compound	space group	system	theory	remark	result	lab value
cubic PtP4F12 (210) surface	I-43m	-	r2SCAN+rVV10	-	surface energy 0.12 J/m²	-
hexagonal NiTa3S6	P6_322	-	r²SCAN	-	shear modulus 67 GPa; Young's modulus 162 GPa	-
orthorhombic Mn5FeN2	Cmmm	-	r²SCAN	-	magnetic moment 0.00 μB per atom	-
cubic MgPt2Al	Fm-3m	-	r²SCAN	-	volume 14.8 Å³ per atom	-
orthorhombic SrGa2Te4	Cccm	-	r2SCAN+rVV10	-	density 5.33 g/cm³; energy above competing phases -20 meV/atom; cohesive energy 3.45 eV/atom	-
tetragonal ScTiTa2C3N	P4/nmm	-	r²SCAN	-	magnetic moment 0.00 μB per atom	-
PbTi4Ge6MoF32	Pm	-	r2SCAN+U+rVV10	-	volume 14.8 Å³ per atom	-
tetragonal Li10Ba5Ge4SiO20	I-4	-	HSE06	-	theoretical band gap 5.73 eV	-
orthorhombic Ta3NbNi2	Fmm2	ion: Ni, by: vacancy, directions: 1	a learned potential (on structures that it relaxed and DFT didn't)	-	migration barrier for Ni by vacancies along the easiest path, by a learned potential 0.96 eV	-
Sc11Ni8Bi11	C2	-	r2SCAN+rVV10	-	density 8.47 g/cm³; energy above competing phases 29 meV/atom; cohesive energy 4.50 eV/atom; states at Fermi level 0.13 per eV per atom	-
triclinic Mg11InSe8S4	P1	-	HSEsol	-	formation energy -1.35 eV per atom	-
cubic Th3P4 (310) surface	I-43d	-	r²SCAN	may be polar	surface energy 1.31 J/m²	-
rhombohedral LiMgB15C3N12	R-3	-	r²SCAN	-	density 2.18 g/cm³; cohesive energy 6.57 eV/atom	-
α-NiMoO4	C2/m	-	r2SCAN+U+rVV10	-	formation energy -1.72 eV per atom	formation enthalpy -251.3 kcal/mol (298 K)
cubic Cs2TlBiSe3	P2_13	-	r2SCAN+rVV10	-	theoretical least direct gap 2.01 eV	-
triclinic LaBi8Fe7(BO3)16	P-1	-	r2SCAN+U	-	shear modulus 58 GPa	-
monoclinic Pd16B3 (310) surface	C2/c	-	r²SCAN	-	adsorption energy of whole CO2 in r2SCAN -0.38 eV	-
rhombohedral Ni3CoTe8	R-3	-	r²SCAN	-	density 7.79 g/cm³; energy above competing phases 68 meV/atom; cohesive energy 3.22 eV/atom; states at Fermi level 0.40 per eV per atom	-
TaVHgC	P-3m1	-	r²SCAN	-	formation energy -0.40 eV per atom	-
K2Y4C6Te5	P-3m1	-	r2SCAN+rVV10	-	bulk modulus 70 GPa	-
rhombohedral HgCd6Te7	R3	-	DD-r2SCANH with spin-orbit coupling	-	excess of the least direct gap over the band gap by DD-r2SCANH 0.00 eV	-
orthorhombic Lu2CdSe4	Pnma	-	r²SCAN	-	electronic permittivity by r2SCAN 6.53	-
TiCl4	P21/c	-	r2SCAN+U	-	density 1.96 g/cm³; energy above competing phases -207 meV/atom	density 2.06 g/cm³ (solid state)
rhombohedral Cs3Pt2Cu	R-3c	-	PBEsol	-	theoretical band gap 0.00 eV	-